DFT results

Task: estimate the HISS result for α-AgVO3 [C2/c].
Answer: theoretical bandgap energy 3.7 eV

Task: estimate the r2SCAN result for a 2D form of InGaTe2 (remark: doubtful).
Answer: electron affinity χ 3.9 eV

Q: What does HSE06 give for a neutral Au vacancy in Hf2ZrIrAu2Al3 [Amm2] (36-atom cell)?
A: The mean density of states in a window of roughly ±0.4 eV centred on EF is 0.405 states/eV per atom.

Q: What does r2SCAN give for a (110)-oriented In2AsBi surface [I-42d, no. 122] (d_slab = 4.6 Å)?
A: The ionization energy is 4.9 eV.